Computed values

CeRh4Zn3 (R-3m, no. 166); r²SCAN, harmonic; r2SCAN frequency of the highest-lying Γ phonon before the LO-TO correction: 225 cm^-1; wavenumber of the largest imaginary mode at the r²SCAN level (written as negative, 0 if absent): -14 cm^-1; lowest zone-center optical phonon frequency from r2SCAN (imaginary modes shown as negative): 62 cm^-1; ω_max (r2SCAN): 228 cm^-1; r2SCAN frequency of the softest cell-doubling mode (imaginary shown as negative): -14 cm^-1